First-principles data

With r2SCAN+SOC, we obtain for tetragonal Pd₈TeS (P4̄) a N(E) within ~0.4 eV of E_F of 0.512 states/eV per atom and an energy of mixing ΔE_mix (reference states: Pd₄S and Pd₄Te, both in space group P4̄21c) of 2.675 meV per atom.

With PET-MAD-S 1.6+D3(BJ) (machine-learned potential), we obtain for Na3BiS4 (I-43m) a mean atomic volume of 22.6 Å^3/atom.

With r2SCAN, we obtain for tetragonal Ca₂La₂Ru (P4/mmm) a cell parameter a of 5.452 Å, a lattice constant c of 6.002 Å, a crystal density of 4.272 g cm⁻³, a mean nearest-neighbor separation of 3.007 Å and an avg. distance from Ru to its 6 NNs of 2.818 Å.

With HSE06+BSE, we obtain for monoclinic ScAl₂BN₄ (Pm) a ground-state direct-exciton binding energy of 0.403 eV, a lowest dipole-allowed exciton energy of 4.131 eV and a n at 589 nm including e–h interaction of 2.384.

Calculations on ScIn2AlN4 (I-4) with MACE-MPA-0 (machine-learned potential) yield a min. optical phonon freq. at Γ (imag. as negative) of 127.3 cm-1.

With r2SCAN, we obtain for Na2NiO2 (P-3m1) a net spin moment of 0.31 μB per atom.

Calculations on rhombohedral AuRhS₂ (R3̄m) with r2SCAN-L yield an electron effective mass m* of 0.36 m_e.

Calculations on HfZrRh2P2 (R3m) with HSE06 yield a calculated min. direct gap of 2.050 eV and a hole effective mass (harmonic mean over directions) of 0.307 m_e.

Calculations on orthorhombic InAl₃P₃Sb (Pmm2) (-1.5% equibiaxial strain in (001)) with PBEsol yield a calculated band gap E_g of 0.69 eV.

With OFR2, we obtain for trigonal MoSi₂C₃ (P3m1) an enthalpy of formation of 0.07 eV/atom.

With r2SCAN, we obtain for rhombohedral Na₂Li₂CaP₂ (R3̄m) ([11̄00] axis strained uniaxially by -2.4%) a mean atomic volume of 19.2 Å^3/atom.

Calculations on hexagonal LaAu₂Zn₃ (P6/mmm) with r2SCAN yield a product of resistivity and electron mean free path along the c direction of 10.64 10⁻¹⁶ Ω m².